Simulation summary

PdSiSeS2 (C2/m); r²SCAN+rVV10; 46 component of the elastic stiffness tensor in Voigt notation: 2.0 GPa
Ca2ScPuN4 (P2/m, no. 10); r²SCAN shifted to the HSE06 gap; theoretical offset of the absorption onset above the band gap: 0.21 eV; direct absorption onset at α = 10 μm⁻¹: 2.30 eV; direct-transition absorption coefficient α(589 nm): 3.0 per μm; theoretical maximum power conversion efficiency of a 0.5 μm thick solar cell from direct absorption: 21.8 %